Formula; Symmetry; System; Theory; Remark; Result
clean (100)-oriented MgO surface; -; Cl atom (bonded to Mg of the surface) of reacted SiMe3Cl (split into C3H9Si (on O) and Cl (on Mg)), coverage 0.71 × 10¹⁴ cm⁻²; HSE06 ΔSCF on r2SCAN+rVV10 geometries; "its lab check passed, but had no case like this; other products may be lower"; Cl 2p3/2 XPS peak position on a binding-energy scale zeroed at the adsorbate-free surface's vacuum level and calibrated with one measured line 201.05 eV
amorphous Al2O3 bearing 7.2 fluorine atoms per square nanometer; -; "B atom (in BCl2; bonded to 2 Cl, and to O of the surface) of reacted BCl3 (split into BCl2 (on O) and Cl (on Al)), coverage 0.90 × 10¹⁴ cm⁻²"; HSE06 ΔSCF on r2SCAN+rVV10 geometries; "not checked against measurements; one small patch, and a learned potential made the glass; the surface is metastable, as it has a lower form; other products may be lower"; B 1s XPS peak shift in binding energy, referenced to B with 3 bonded Cl neighbours in BCl3 vapour -0.73 eV
hafnium nitride; #225; vacancy-mediated migration of nickel, substitutional on the Hf site, paired with V_Hf; HSE06 on r2SCAN geometries; "not checked against measurements; a hybrid on so coarse a k-mesh is unreliable in a metal; activation energies built on it missed their lab check"; "Em (3D) 2.95 eV; highest transition-state energy among the impurity hops, referenced to the ground-state impurity–vacancy complex 2.95 eV"
the gas-phase dissociation Ti(NMe2)(OH)2 → Ti(NMe2)(OH) + OH; -; -; CCSD(T)//ωB97X-D3(BJ); not checked against measurements; bond dissociation energy at 0 K 5.47 eV